DFT results

Q³ α-cristobalite SiO₂(101) surface (4.9 SiOH nm⁻²), band of the umbrella of CH3 bonded to C (2 modes per cell) at the reacting site after the step O-HfCl3* + iPrOH → O-HfCl2(OiPr)* + HCl (earlier: HfCl4 binds at O-H and loses Cl as HCl), 1.6 nm² supercell | DFT (PBEsol) (remark: such values missed their lab check in r2SCAN+rVV10; another conformer than in r2SCAN+rVV10; the product may have lower forms) | harmonic wavenumber (intensity-weighted mean) 1331 cm-1